crystal & symmetry & theory & result \\
\hline
Ag2S & Cmcm, #63 & the study of doping limits (r²SCAN+rVV10, against HSE06's band edges) & p-type dopability limit above the valence band edge 0.20 eV; n-type Fermi-level pinning position below the conduction band edge 0.41 eV \\
LiBaLaMoO6 & R3, #146 & TASK & calculated smallest vertical gap minus fundamental gap at the TASK level 0.03 eV \\